Calculated properties

According to DFT (PBEsol), PbSbO2I (#63) (remark: doubtful) has a directional harmonic mean hole mass ⟨1/m_h*⟩⁻¹ of 0.876 m0.
At the r2SCAN meta-GGA level, Sc3Mn2IrGe3 (Amm2) shows an a-axis length of 3.983 angstrom, a b of 11.68 angstrom, a c-axis lattice parameter of 6.591 angstrom, a density of 7.093 g/cm³, an avg. NN distance r_NN of 2.634 angstrom and an average bond length from Ge to its 9 closest atoms of 2.709 angstrom.
At the r2SCAN meta-GGA level, the neutral Pd self-interstitial (Pd_i) in Pd2PtHfTe8 (#156) (36-atom cell, from the pure elements) shows a formation energy of -0.11 eV.
According to DFT (PBEsol), a (010) slab of Y3CeS6 (#11) (5.9 Å film) has an E_vac − E_VBM of 3.84 eV.
At the HSE06 hybrid DFT level, a (100) slab of CoFe7 (#139) (4.0 Å film) (remark: doubtful: it includes the strain energy of another functional's geometry) shows a γ_surf of 2.26 J/m².
At the r2SCAN meta-GGA level, neutral Au on the In site (Au_In) in InAu4 (#12) (30-atom cell, Au-rich) shows a formation energy of 0.07 eV.
According to r2SCAN+D3(BJ), a freestanding sheet of Te2As2S (#166) (1 layer) has a cleavage energy of 0.35 J/m².
According to HSE06 hybrid DFT, a (10-10) slab of InZnSc (#189) (6.6 Å film) has a workfunction of 3.85 eV.
At the r2SCAN meta-GGA level, In2CuNi2 (#164) shows an a-axis length of 4.146 angstrom, a c-axis lattice parameter of 5.310 angstrom, a density of 8.625 g/cm³, an avg. NN distance r_NN of 2.521 angstrom and an average bond length from Cu to its 6 closest atoms of 2.507 angstrom.
According to HSE06 hybrid DFT, Ta2WV3C6 (C2/m) has a D(E) averaged from about 0.4 eV below to about 0.4 eV above E_F of 0.356 states/eV per atom.
At the vdW-DF-C09 level, a substitutional P impurity at the Bi site (P_Bi) in BiZnPd5 (#123) (1 in 4) shows a D(E) averaged from about 0.4 eV below to about 0.4 eV above E_F of 0.520 states/eV per atom.
At the DFT (PBEsol) level, a neutral P vacancy (site 1 of 6) in GaAl4B3P8 (Cm) (32-atom cell, from the pure elements) shows a formation energy of 2.02 eV.
At the LAK level, GaInPt (#216) (remark: doubtful) shows a D(E) averaged from about 0.4 eV below to about 0.4 eV above E_F of 0.319 states/eV per atom.
At the PBEsol+SOC level, a (0001) slab of chrome carbide (Cr3C2) (#167) (4.5 Å film) shows a workfunction of 5.63 eV.
According to HSE06 hybrid DFT, ScTaO4 (Pmn21) has a computed largest energy gap near the Fermi level of 5.820 eV and a computed energy gap between occupied and unoccupied states of 5.820 eV.
According to DFT (PBEsol), a (001) slab of B19 RhMo (4.8 Å film) has a γ_surf of 2.57 J/m².
At the rVV10 level, a freestanding sheet of gold(I) iodide (AuI) (#12) (1 layer) shows a directional harmonic mean hole mass ⟨1/m_h*⟩⁻¹ of 0.408 m0.
According to r2SCAN meta-GGA, a neutral vacancy on the Ta sublattice (V_Ta) (site 3 of 5) in Nb3Ta5C2N2 (#156) (48-atom cell, from the pure elements) has a formation energy of 2.81 eV.
According to BEEF-vdW, Al2Ti (#194) has a computed band-gap energy of 0.00 eV.
At the PET-MAD-S 1.6 (machine-learned potential) level, a substitutional As impurity at the Se site (As_Se) in HgCdSe2 (#122) (1 in 16) shows an energy of substitution of 1.41 eV.
According to HSE03, a (001) slab of TiRbSe2 (#15) (5.5 Å film) has an E_vac − E_VBM of 5.13 eV.
At the optB88-vdW level, SrBaGe3 (#63) shows a D(E) averaged from about 0.2 eV below to about 0.2 eV above E_F of 0.510 states/eV per atom.
According to HSE06 hybrid DFT, a neutral Cu-on-Co antisite (next to 2 Ag, 4 Co and 6 Cu) in Co3Ag2Cu3 (Cm) (24-atom cell, from the pure elements) (remark: doubtful: it includes the strain energy of another functional's geometry) has a formation energy of -0.68 eV.
At the r2SCAN meta-GGA level, Ni2Pt5CoFe8 (#1) (close pair) shows a minimum Co–Co separation of 2.729 angstrom.